Simulation summary

Q: What does rVV10 give for stannic sulfide (SnS2) (No. 166) (+3% uniaxial deformation along [1-100])?
A: The min. optical phonon freq. at Γ (imag. as negative) is 25.04 cm⁻¹.

Q: What does DFT (LDA) give for thallous fluoride (TlF) (No. 129) (P = 1.5 GPa)?
A: The min. optical phonon freq. at Γ (imag. as negative) is 43.72 cm⁻¹.

Task: estimate the MACE-MPA-0 (machine-learned potential) result for CaBePH (No. 156).
Answer: E_form -0.80 eV per atom

Q: What does EV93 give for ordered WTe1.25Se0.75 (No. 8) (remark: doubtful)?
A: The electron band mass is 0.51 m0.

Task: estimate the LC-ωPBE result for AlB2P2As (No. 44) (+1% equibiaxial strain in (100), other strain components zero).
Answer: computed band-gap energy 5.60 eV

Task: estimate the DFT-PBEsol result for ordered SrNiRuSi0.5Ge1.5 (No. 5).
Answer: DOS within ~0.4 eV of EF 0.447 states/eV per atom, Voigt–Reuss–Hill shear modulus 59.78 GPa, aggregate Young's modulus Y (VRH) 147.0 GPa, highest Gamma-point phonon wavenumber of the calculated cell 405.9 cm⁻¹, mixing energy relative to SrNiRuGe2 and SrNiRuSi2 in the I-4m2 structure -1.939 meV/atom and Poisson's ratio from the Hill-averaged bulk and shear moduli 0.230

Task: estimate the DFT-PBEsol result for ordered Cd0.75Mg0.25S0.5Se0.5 (No. 160).
Answer: E_form -0.77 eV per atom

Task: estimate the DFT (LDA) result for RbCdIrBr6 (No. 149).
Answer: highest Gamma-point phonon wavenumber of the calculated cell 238.3 cm⁻¹